Simulation summary

A Ga vacancy neighboring a B dopant on a Ga site in wurtzite GaN (space group #186) (charge -2, spin 1/2, about C1 symmetry, nucleus: B with 4 N at 1.60 to 1.66 Å, part of the defect, 1.6 Å from the atom with the most spin) was studied in r2SCAN on HSE06 geometries (remark: in a test radical the isotropic part was over 25% off the all-electron value), where its isotropic ¹¹B hyperfine coupling a equals -25.8 MHz and its axial ¹¹B hyperfine coupling b (A∥ = a + 2b) equals 2.61 MHz.